Calculated properties

Crystal  Symmetry  Case  Theory  Remark  Result  observed
Pd4GeSi3  P21  -  PET-OMat-S (machine-learned potential)  -  formation energy -0.50 eV per atom  -
trigonal ordered Sn<sub>0.25</sub>Si<sub>0.75</sub>C  No. 156  -  PET-OMat-S (machine-learned potential)  -  volume 11.9 Å³ per atom  -
Ga<sub>3</sub>Tl<sub>3</sub>S<sub>2</sub>Se<sub>4</sub>  -  nanosheet  HSE06@PBE  -  calculated smallest direct gap 1.973 eV  -
CdCl2-type NiI2  R-3m  -  rev-vdW-DF2  not the ground state  lowest optical phonon at the zone centre (negative if imaginary) 72.63 cm⁻¹  -
cubic BaSnO3  Pm-3m  -  AM05  doubtful: the gap is so narrow that the bands may be inverted  electron effective mass 0.10 electron masses  BaSnO3 (cubic perovskite, Pm-3m): electron mass 0.19 m_e (film, 1.6e+19 carriers per cm³, n-type, at or below this carrier density)
Eu2OTe  R-3m  +2.4% uniaxial strain along [11-20]  DFT (PBE)  -  lattice constant c 20.73 Å; density 7.653 g/cm³; mean distance to the nearest neighbour 2.730 Å; shortest distance from O to its first shell of neighbours 2.590 Å; longest distance from O to its first shell of neighbours 2.718 Å; mean transverse strain -0.772 %  -
vacancy-ordered double perovskite PdCs2I6  -  on the lattice of Rb2PdI6  B3LYP  -  calculated band gap 0.82 eV  -
monoclinic In<sub>5</sub>AlAs<sub>6</sub>  No. 8  -  HSEsol  -  calculated smallest direct gap 0.708 eV  -